Calculated properties

## gaseous TeCl(NiPr2)⁺, doublet, cation of: chloro(diisopropylamido)tellurium
ωB97X-D3(BJ) results
remark: the ion is at best metastable
tellurium–chlorine distance: 2.271 angstrom
tellurium–nitrogen distance: 1.952 angstrom
angle subtended at Te by Cl and N: 99 degrees